First-principles data

At the r2SCAN+rVV10 level, Li₄F₃ [No. 166] shows a magnetic moment of 0.00 Bohr magnetons per atom.
According to HSE06 hybrid DFT, Gd₃Si₂O₈Br [No. 46] has a calculated band gap Eg of 5.66 eV.